Simulation summary

According to DFT (PBE), Li2NiSb in F-43m, cubic has an enthalpy of formation of -0.46 eV/atom.